* ZnMnWO6 [P42nm]: r2SCAN+U electron density of states mass 1.5 m_e, effective density of conduction states at 300 K 4.7e+19 per cm³, distance to the next conduction band of its spin 0.23 eV, hole mass 2.0 m_e, hole density of states mass 1.9 m_e, effective density of valence states at 300 K 6.7e+19 per cm³
* Ca1 N3 Zr2 [Immm, No. 71]: DFT (r2SCAN) plasma frequency 3.01 eV, rms Fermi velocity 2.99 ×10⁵ m/s, resistivity times mean free path 22.0 ×10⁻¹⁶ Ω m², lowest plasma frequency 2.35 eV, highest plasma frequency 3.56 eV, resistivity times mean free path along best axis 15.2 ×10⁻¹⁶ Ω m²
* Ba1 Pt3 Si1 [P4mm, No. 99]: DFT (r2SCAN) colour CIELAB (L*) 78, colour CIELAB (a*) -1, colour CIELAB (b*) 3, colour CIELAB (C*) 3
* LaCdTl [P63/mmc]: DFT (r2SCAN) field gradient Vzz (Tl) 10.4 ×10²¹ V/m², field gradient's asymmetry (Tl) 0.00
* La4 Pt1 Ru1 [C2/c, No. 15]: DFT (r2SCAN) states at Fermi level with spin-orbit coupling 0.93 per eV per atom, cohesive energy with spin-orbit coupling 5.01 eV/atom
* Co1 Pt2 Rh1 [Cmmm, No. 65]: DFT (r2SCAN) calculated band gap with spin-orbit coupling 0.00 eV
* Ti3Pt2Ga [P4/mmm]: DFT (r2SCAN) calculated band gap with spin-orbit coupling 0.00 eV
* Y3Ir2Si4 [C2/m]: DFT (r2SCAN) states at Fermi level with spin-orbit coupling 0.55 per eV per atom, cohesive energy with spin-orbit coupling 5.85 eV/atom
* F6 K1 Mo1 Rb2 [Fm-3m, No. 225]: r2SCAN+U formation energy -2.99 eV/atom
* Ni4 Ti2 Zn3 [C2/m, No. 12]: DFT (r2SCAN) permittivity at 633 nm (ε1) 6.1, permittivity at 633 nm (ε2) 25
* Hf5Rh4Cu [P4/mmm]: DFT (r2SCAN) field gradient Vzz (Cu) 2.24 ×10²¹ V/m², field gradient's asymmetry (Cu) 0.00, quadrupole coupling size (Cu) 11.9 MHz, highest NQR line (Cu) 5.96 MHz
* MgPtGe2 [Cmcm]: DFT (r2SCAN) states at Fermi level with spin-orbit coupling 0.27 per eV per atom